DFT results

r2SCAN meta-GGA run on CuBe3AlO5 in P63mc finished: shear modulus G = 126 GPa, elastic modulus (E) = 315 GPa
r2SCAN+rVV10 run on GaTi6VO16 in Pm finished: total magnetic moment per atom = 0.00 μB per atom
HSE06 (on a learned potential's structures, which DFT didn't relax again where its forces were small, with any size correction from that potential's own relaxations, and in HSE06's lattice) run on La2MgHfO6 in P21/c, ion: Cu, by: interstitial, directions: 1 finished: Em (Cu_i, lowest-barrier path, HSE06) = 0.58 eV
r2SCAN meta-GGA run on MgRhSn2 in P21/c, (10-1) facet finished: γ_surf = 0.67 J/m2
r2SCAN+rVV10 run on Sc3SbTe3 in Pm-3m, interstitial H finished: H–host binding energy for a single guest atom = -0.41 eV, ΔV on adding one H atom = 4.3 Å³, M_tot(host cell + one H atom) − M_tot(host cell) = 0.00 μB
r2SCAN meta-GGA run on Sc4Hf3TaN8 in R-3m finished: ρ = 9.26 g/cm³, formation energy ΔEcp relative to the most competing phases = 43 meV atom⁻¹, cohesive energy = 7.10 eV/atom, electronic density of states at the Fermi level N(EF) = 0.25 per eV per atom
r2SCAN meta-GGA run on Mg2V2O7 in P-1 finished: formation energy = -2.77 eV/atom; vs experimental value: formation enthalpy = -2835.9 kJ/mol, or -2.672 eV/atom (triclinic, 298 K)
r2SCAN meta-GGA run on PbGaF7 in P3121 finished: compression modulus = 27 GPa
r2SCAN+rVV10 run on Li3RuIr6 in P-6m2 finished: mean atomic volume = 13.7 Å³ per atom
r2SCAN+DMFT at 600 K with a fixed double counting run on Co12Zn3InN3 in R-3m, double counting: fixed, kelvin: 600 finished: relative DMFT spectral weight of the magnetic ions at the poorer gap edge (taken as 0 for no gap or a gap set by a wide band) = 0.00 %
r2SCAN meta-GGA run on Ca12RhCu11As12 in P-62m, (10-12) facet finished: γ_surf = 1.06 J/m2
r2SCAN+rVV10 run on AgGa4As3Se2 in I-4m2 finished: calculated Eg (direct) = 0.53 eV
rev-vdW-DF2 run on PdPt2RhSe4I2F2 in Pm finished: total magnetic moment per atom = 0.00 μB per atom
r2SCAN meta-GGA run on Th3As5S in Pmmn, (001) facet (remark: on (001), with the saddle 0.15 eV below the gas) finished: ΔE‡_diss from H2O(g) (r²SCAN) = 0.00 eV
r2SCAN+U+rVV10 run on Cu2V2O7 in C2 (remark: the magnetic order is undecided) finished: total magnetic moment per atom = 0.00 μB per atom
r2SCAN+rVV10 run on ordered Hg0.25Cd0.75S in P-43m finished: mean atomic volume = 25.1 Å³ per atom